tetragonal Ca$_2$LaCP (P4mm), under biaxial strain of +0.75% in the (001) plane
functional: PET-OMAD-S (machine-learned potential)
E$_{strain}$: 0.729 meV per atom
average of the two in-plane principal stresses (tension taken as positive): 0.534 GPa